DFT results

formula  symmetry  system  theory  remark  result
β-platinic oxide(110) slab  Pnnm  6.4 Å thick film  HSE12  -  electron affinity 6.8 eV
HfPtGa  P-62c  -  MS1  -  density of states within about 0.4 eV of the Fermi level 0.324 states/eV per atom
monoclinic Ag3 Al5  P2/m  neutral point defect Vac(Ag) (next to 6 Ag and 6 Al), 32-atom supercell, Ag-rich conditions  r2SCAN meta-GGA  -  formation energy 0.6 eV
tetragonal Ge1 Ni1 Pd1  P4/nmm  point defect Au(Ge), 1 out of 8  WC  -  density of states within about 0.4 eV of the Fermi level 0.396 states/eV per atom
C40 TiSi2  P6222  (11-20) surface, 6.2 Å film  vdW-DF2  doubtful: it includes the strain energy of another functional's geometry  surface energy 1.4 J/m²
monoclinic Au3 Cu2  C2/m  -  HSE06 hybrid DFT  doubtful: it includes the strain energy of another functional's geometry  formation energy -0.1 eV per atom
GeBi4Te7  P-3m1  Ir substituting for Bi (site 2 of 2), 1 in 12  HSE06 hybrid DFT  doubtful: it includes the strain energy of another functional's geometry  substitution energy 0.4 eV
monoclinic Ag4 Pd1 Sn1  C2/m  -  DFT (PBEsol)  -  density of states within about 0.2 eV of the Fermi level 0.322 states/eV per atom
tetragonal Hf1 O10 V2 W1  P4  neutral point defect Va(V), 28-atom supercell  mBJ  -  computed widest gap near the Fermi level 2.035 eV; computed gap between filled and empty levels 0.000 eV
monoclinic As2 In5 Sb3  Cm  point defect Si(Sb) (site 2 of 3), 1 out of 9  optB88-vdW  doubtful: it includes the strain energy of another functional's geometry  substitution energy 1.1 eV
rhombohedral Cd1 Mg1 Te4 Zn2(11-20) slab  R3m  8.8 Å thick film  DFT-LDA  -  computed smallest direct gap 1.887 eV
InTe  Fm-3m  Zr substituting for In, 1 in 16  r2SCAN meta-GGA  -  density of states within about 0.4 eV of the Fermi level 0.429 states/eV per atom